Formula; Space group; System; Theory; Calculated Eg [eV]
H6 Li1 Mn1 Tl2; P3̄m1, No. 164; -; r²SCAN+SOC; 0.00
Ag1 Sc1 Se4 Si1; I4̄, No. 82; -; PBEsol; 1.45
Cd1 K2 O4 Ti1; I4̄, No. 82; -; vdW-DF3-opt2; 2.94
Se1 Sn2 Te1; -; sheet; GW (G₀W₀@r²SCAN); 0.90